When the reaction SiF2* → SiF* + F* on Si-terminated hexagonal MoSi2(10-11) is calculated with harmonic transition-state theory on RPBE//rev-vdW-DF2, the log10 of the forward rate coefficient in s⁻¹ at 200 °C is 8.0, the log10 of the forward rate coefficient in s⁻¹ at 300 °C is 8.7, the log10 of the forward rate coefficient in s⁻¹ at 400 °C is 9.2, the log10 of the site-normalized backward rate constant in s⁻¹ at unit coverages, 300 °C is 9.3 and the log10 of the reactive uptake coefficient per gas-surface collision at T = 300 °C is 0.0.

We ran scalar-relativistic PBE0 on a neutral P atom interacting with a neutral Kr atom in vacuum (energies in the center-of-mass system, classical scattering by the repulsive branch of the lowest state identified) (remark: not checked against measurements) and found that its momentum-transfer cross section at 100 eV is 3.95 Å², its momentum-transfer cross section at 300 eV is 2.24 Å², its momentum-transfer cross section at 1000 eV is 1.07 Å² and its momentum-transfer cross section at 3000 eV is 0.502 Å².

When N2 adsorbed on Si0.5Ge0.5(100) with OH on the Si and H on the Ge of each dimer, on alternate sides of the row (molecular adsorbate, areal density 0.82 nm⁻²) is calculated with rev-vdW-DF2//r2SCAN+rVV10 (remark: not checked against measurements; one random arrangement of the alloy), the electronic adsorption energy ΔE_ads, exothermic negative is -0.15 eV.

When a surface Si atom (bonded to 3 O, and to F of the adsorbate; 1.8 Å below the adsorbate-free surface's top heavy atom) beside reacted PF5 (split into F4HOP (with OH from the slab, with no bond to the surface) and F (on Si)) on (101) face of alpha-cristobalite SiO2 carrying 4.9 hydroxyls per square nanometre as single silanols (coverage 0.61 × 10¹⁴ cm⁻²) is calculated with r2SCAN on r2SCAN+rVV10 geometries (remark: other products may be lower), the ground-state q_Bader(Si) is 3.24 e and the atoms-in-molecules (AIM) charge on Si with the core vacancy present and its charge counted is 3.54 e.

We ran optB88-vdW//r2SCAN+rVV10 on the reaction ZnEt2 → ZnC2H5* + C2H5* (ZnEt2 = diethylzinc) on Mo(110) (clean surface) (1.12 nm² periodic slab model) (remark: r2SCAN+rVV10 missed its lab check on barriers; from a constrained structure, not a true saddle) and found that its activation energy Ea referenced to the adsorbed state is 1.86 eV and its ΔETS (vs. separated reactants) is 0.18 eV.

When an O atom (bonded to 4 In at 2.11 to 2.40 Å) in amorphous In-Ga-Zn oxide (In:Ga:Zn = 3:1:1) (defect-free, quenched sample 3) is calculated with HSE06 on r2SCAN geometries (remark: such values missed their lab check; a learned potential made the glass), the ¹⁷O C_Q is 3.19 MHz.

We ran PBE0-D3(BJ) on the gas-phase reaction Bi(OiPr)3 + NH3 → Bi(NH2)(OiPr)2 + iPrOH (remark: not checked against measurements) and found that its molar enthalpy of reaction, Δ_rH_m, at 298 K is 35.0 kJ mol⁻¹ and its reaction entropy ΔSr (298 K, 1 bar) is 54 J/(mol K).

When *CH3O → *HCHO + *H on t-WSi2(112) (tetragonal phase, Si-terminated) is calculated with r2SCAN+rVV10//rev-vdW-DF2 (remark: not checked against measurements), the reaction energy relative to isolated adsorbed species, without coadsorbate interactions is 0.24 eV.

We ran PBEsol + Boltzmann transport with a constant relaxation time on Ba5Sn3 (No. 140) (DFT-r2SCAN optimised crystal structure) (remark: the same calculation in r2SCAN missed its lab check on Hall coefficients for a constant mean free path; so anisotropic that a polycrystal's value can lie far from the mean) and found that its weak-field ordinary Hall coefficient at 295 K with the magnetic field along the a axis is -54.4 ×10⁻¹⁰ m³/C, its ordinary Hall coefficient R0 in the low-field limit (T = 295 K, H ∥ c, negative for electrons) is 86.9 ×10⁻¹⁰ m³/C and its ordinary RH at 295 K (low-field limit, directional average, negative if electron-like) is -7.33 ×10⁻¹⁰ m³/C.

We ran LDA on r2SCAN+rVV10 geometries on a c-ZrO2 (110) slab in vacuum (Fm-3m, 8 cation layers) (H2O coverage of 2 per 36 Å² on each side) (remark: the same calculation in r2SCAN+rVV10 missed its lab check; the film left that phase as it relaxed, and what it became depends on the search; rough, as the bare film leaves this phase) and found that its adsorption energy per H2O relative to the bare film (negative if favorable) is -1.965 eV.

We ran r2SCAN meta-GGA on Mg diffusing by the vacancy mechanism in ruthenium aluminide (RuAl) (No. 221) (substitutional on the Ru site, paired with a Ru vacancy, chemical potentials limited by the elemental phases or spontaneous vacancy formation, competing compounds neglected) (remark: this method missed its lab check; an upper bound; diffusion in real samples may be far faster) and found that its Ea for diffusion, equilibrium cv, Ru-rich is 3.82 eV and its Ea for diffusion, equilibrium cv, Al-rich is 2.40 eV.

When gaseous CoCp2 (name: bis(cyclopentadienyl)cobalt) is calculated with ωB97M-V//ωB97X-D3(BJ) (remark: not checked against measurements; a ground state's spin is unsure), the EA_vert is 0.27 eV and the EA_ad is 0.84 eV.

We ran rev-vdW-DF2 on the CH3NCCH2* → CH3N* + CH2C* step on ruthenium/silicon-terminated CsCl-type RuSi(110) (remark: this method missed its lab check) and found that its energy barrier for the surface reaction from the adsorbed initial state is 0.94 eV and its Ea,app (from the gas-phase reactant) is -0.92 eV.

We ran PBEsol (partly with r2SCAN force constants) + T-matrix and Boltzmann transport on a B-for-In substitution in indium gallium zinc oxide (ZnInGaO4) (No. 160) (ordered model, charge state 0, off-center B after relaxation, akin to a vacancy–interstitial complex, orientationally averaged) (remark: the same calculation in r2SCAN missed its lab check; the real, disordered material conducts heat much less well) and found that its defect density threshold for 10% suppression of κph at room temperature is 1.8e+19 cm⁻³ and its defect density threshold for 50% suppression of κph at room temperature is 3e+20 cm⁻³.

When a free-standing (-101) film of 16 cation layers cut from monoclinic (P21/c) HfO2 (bare) is calculated with r2SCAN+rVV10 (remark: not checked against measurements), the effective coordination number in cation layer 1 from the surface, averaged over both faces is 5.0, the effective coordination number in cation layer 2 from the surface, averaged over both faces is 6.8, the effective coordination number in cation layer 3 from the surface, averaged over both faces is 6.7, the effective coordination number in cation layer 4 from the surface, averaged over both faces is 6.8, the effective coordination number in cation layer 5 from the surface, averaged over both faces is 6.8 and the effective coordination number in cation layer 6 from the surface, averaged over both faces is 6.8.

When the recoil ejection of Ru from the surface of adsorbate-free Ru(0001) (kick along the outward normal to the Ru atom, which has 9 Ru-Ru bonds to the surface and is outermost, 0.76 nm² cell at 0 K) is calculated with r2SCAN meta-GGA, the mean length of its Ru-Ru bonds to the surface (before the kick) is 2.66 Å, the pre-kick Bader charge of the kicked Ru is -0.06 e and the mean partial charge from Bader analysis on the ruthenium attached to it before momentum transfer is -0.02 e.

When an Y-for-Zn substitution in zincite (zinc oxide) (+1 charge state, 1 × 10²⁰ defects per cm³, at 300 K within the relaxation time approximation, excluding scattering by free carriers) is calculated with PBEsol (partly with r2SCAN force constants) + T-matrix and Boltzmann transport (remark: the same calculation in r2SCAN missed its lab check on dopants that give free carriers; the defect's scattering is probably a little low), the cut-off frequency below which phonon modes account for 50% of the lattice heat conduction is 2.3 THz and the mean free path below which phonons carry 50% of the heat is 60 nm.

When the reaction Hf(NMe2)4 → C8H23HfN4* + H* (by C-H scission; Hf(NMe2)4 = tetrakis(dimethylamido)hafnium) on Pt(111) (clean surface) (1.07 nm² periodic slab model) is calculated with rev-vdW-DF2//r2SCAN+rVV10 (remark: r2SCAN+rVV10 missed its lab check on barriers; its electronic state is in doubt), the activation energy Ea referenced to the adsorbed state is 0.72 eV and the ΔETS (vs. separated reactants) is -2.76 eV.

We ran r2SCAN-D4//ωB97X-D3(BJ) on the formation of SiH2FSiF3 from SiF4 and SiH2 via gas-phase insertion (remark: the same calculation in ωB97M-V missed its lab check on activation energies) and found that its enthalpic barrier at 298 K from infinitely separated reactants along the singlet reaction path is -6.8 kJ mol⁻¹.

We ran transition-state theory with Eckart tunneling on ωB97M-V//ωB97X-D3(BJ) on the gas-phase abstraction Co(tmeda)Cl2 + H → Co(CH3N(CH3)CH2CHN(CH3)CH3)Cl2 + H2 (tmeda: tetramethylethylenediamine) (remark: not checked against measurements; spin-contaminated; part of the path wasn't followed, so the barrier may be higher) and found that its log10 rate constant (cm3 molecule-1 s-1, 100 °C, high-P limit) is -16.7, its log10 rate constant (cm3 molecule-1 s-1, 200 °C, high-P limit) is -15.5, its log10 rate constant (cm3 molecule-1 s-1, 300 °C, high-P limit) is -14.6 and its log10 rate constant (cm3 molecule-1 s-1, 400 °C, high-P limit) is -14.0.

When the aqueous [SiO2(C6H4NO2)(OH)]²⁻ ion (distorted tetrahedral, singlet, ligand bound by 1 ring N; ligand, in any protonation state: picolinate) is calculated with B3LYP-D4/C-PCM with no outer waters, the highest harmonic frequency is 3519 cm^-1.

We ran harmonic transition-state theory on r2SCAN+rVV10//rev-vdW-DF2 on the reaction BH2OCH(CH2N(CH3)2)(CH3)* → BHOCH(CH2N(CH3)2)(CH3)* + H* on Cu(111) (remark: the same calculation in rev-vdW-DF2 missed its lab check on barriers) and found that its log10 of the forward rate coefficient in s⁻¹ at 200 °C is 10.8, its log10 of the forward rate coefficient in s⁻¹ at 300 °C is 11.2, its log10 of the forward rate coefficient in s⁻¹ at 400 °C is 11.5, its log10 of the site-normalized backward rate constant in s⁻¹ at unit coverages, 300 °C is 10.3 and its log10 of the reactive uptake coefficient per gas-surface collision at T = 300 °C is 0.0.

When a 6-atom Cu cluster on TiN(111), with a full layer of O in the places of the next N, and H on one O in three (lowest form found, unreacted with the surface) is calculated with RPBE (remark: the same calculation in r2SCAN+rVV10 missed its lab check; the intact adatom is only metastable; rests on an intact structure that is metastable against reacting with the surface; an idealized termination), the cluster binding energy per atom vs. separated adatoms on the surface (positive = bound) is 1.47 eV and the reaction energy for cluster(N) → cluster(N−1) + isolated adatom, all adsorbed is 1.82 eV.

We ran r2SCAN meta-GGA on H at an interstitial site in molybdenite (molybdenum disulfide) (No. 194) (2H polytype, at the measured lattice, charge 0, Cs symmetry, local vibrational mode: the highest of 3, mainly a stretch of S-H) (remark: the harmonic and anharmonic values are both rough; the neighbours' giving way would lower it by roughly 3%) and found that its anharmonic fundamental frequency in the independent-mode approximation is 1834 cm^-1, its anharmonic first-overtone frequency is 3370 cm^-1, its anharmonic fundamental wavenumber with deuterium substituted for hydrogen is 1368 cm^-1, its anharmonic H/D frequency ratio is 1.341 and its anharmonic frequency shift relative to the harmonic value is -12.1 %.